Formula	Symmetry	Functional	Wavelength (dip in reflectance) [nm]	Reflectance (dip in reflectance) [%]
BaZrPt	P4/nmm, #129	DFT-r2SCAN	520	36